Computed values

Q: What does MACE-MPA-0 (machine-learned potential) give for tetragonal Cd5SeTe4 (I-4m2, no. 119)?
A: The lowest optical-branch frequency at the BZ center (negative for an imaginary mode) is 28.44 cm-1.

Task: estimate the MACE-MPA-0 (machine-learned potential) result for hexagonal CoZnZr (P-62m, no. 189).
Answer: lowest optical-branch frequency at the BZ center (negative for an imaginary mode) 105.4 cm-1